Simulation summary

## electron-induced heterolysis TiF2(NH2) → TiF2⁺ + NH2⁻ in the gas phase
CCSD(T)//ωB97X-D3(BJ) results
remark: not checked against measurements
thermodynamic threshold energy at 0 K: 11.41 eV